formula & method & remark & result \\
\hline
a single Cu adatom on Cu(111) with Cr in a quarter of its top layer & transition-state theory on RPBE with PBEsol's prefactor & not checked against measurements; the added element's arrangement is assumed & adatom hop rate per path along the easy diffusion direction at 25 °C 2.4e+08 s⁻¹; adatom hop rate per path along the easy diffusion direction at 100 °C 1.5e+09 s⁻¹; adatom hop rate per path along the easy diffusion direction at 250 °C 1.2e+10 s⁻¹; adatom hop rate per path along the easy diffusion direction at 400 °C 3.9e+10 s⁻¹ \\
a single In adatom on Ru(0001) & transition-state theory on r2SCAN+rVV10 & this method missed its lab check on barriers; the program warned about an electronic state; only a scale, as the barrier is under 3 kT & adatom hop rate per path along the easy diffusion direction at 100 °C 9.6e+10 s⁻¹; adatom hop rate per path along the easy diffusion direction at 250 °C 2e+11 s⁻¹; adatom hop rate per path along the easy diffusion direction at 400 °C 3.1e+11 s⁻¹ \\